Calculated properties

Compound	Space group	Case	Method	Remark	Result
ErFe₂B₂	I4/mmm, No. 139	-	HSE	-	calculated energy gap 0.00 eV
Sc₂PtPd	Fm-3m, No. 225	neutral Pd antisite on the Pt site (Pd_{Pt}), 32-atom supercell, referenced to the pure elements	DFT-LDA	doubtful: it includes the strain energy of another functional's geometry	formation energy E_f 0.72 eV
CaGe3S4	Pm	neutral H interstitial, 32-atom cell, from the pure elements	MACE-MPA-0 (machine-learned potential)	doubtful: it includes the strain energy of another functional's geometry	formation energy E_f 0.54 eV
In₂Ga₂S₃Te	Pm, No. 6	Pb dopant on an In site (Pb_{In}) (6-fold site), 1 of 8 replaced	PBEsol+D3(BJ)	doubtful: it includes the strain energy of another functional's geometry	substitution energy 0.94 eV
Ni2B	Pnma	(010) surface, 9.6 Å film	optB86b-vdW	-	E_vac − E_F 5.05 eV
BaCa₂La₃Ge₃Sn₃	C2, No. 5	-	r2SCAN+D3(BJ)	-	near-Fermi-level density of states (DOS, window half-width ≈ 0.4 eV) 0.615 states/eV per atom; mixing energy relative to CaLaGeSn and BaLaGeSn in the Amm2 structure 13.73 meV per atom
Ba4In2O	P21/m	neutral O vacancy, 28-atom cell	HISS	-	near-Fermi-level density of states (DOS, window half-width ≈ 0.4 eV) 0.664 states/eV per atom
Hf₂Ni₂Sn	P4₂/mnm, No. 136	(100) surface, 7.0 Å thin film	HISS	doubtful: it includes the strain energy of another functional's geometry	E_surf 2.12 J m-2
Ba₂AgCu	P2₁/m, No. 11	(010) surface, 4.6 Å thin film	DFT-LDA	-	E_vac − E_F 1.65 eV
CoNiB	Fdd2, No. 43	(010) surface, 9.2 Å thin film	r²SCAN	-	near-Fermi-level density of states (DOS, window half-width ≈ 0.2 eV) 0.877 states/eV per atom
Ga₆AlAsSb₆	Imm2, No. 44	neutral Al antisite on the Sb site (Al_{Sb}) (site 3 of 3), 28-atom supercell, referenced to the pure elements	MS-PBEl	doubtful: it includes the strain energy of another functional's geometry	formation energy E_f 1.74 eV
CsLiI2	P4/nmm	-	GGA-PBEsol	-	cell volume per atom 40.0 Å³ per atom
CdGaAsS	R3m, No. 160	-	HSE	-	heat of formation -0.61 eV atom⁻¹
Mg₃Cd₃Se₄Te₂	P1, No. 1	-	vdW-DF3-opt1	-	calculated largest eigenvalue gap in the neighborhood of the Fermi level 0.808 eV; calculated HOMO-LUMO gap 0.808 eV
ordered Ga₀.₁₂₅Al₀.₈₇₅P	P-42m, No. 111	neutral P vacancy (V_{P}) (next to 3 Al and 1 Ga), 64-site supercell	HSE	-	mean radial displacement of the defect's first coordination shell (positive outward) -0.181 Å; largest atomic shift in the host crystal 0.240 Å
Sn2Si4C5Ge	P2	neutral Sn interstitial, 48-atom cell, from the pure elements	MACE-MPA-0+D3(BJ) (machine-learned potential)	-	formation energy E_f 4.73 eV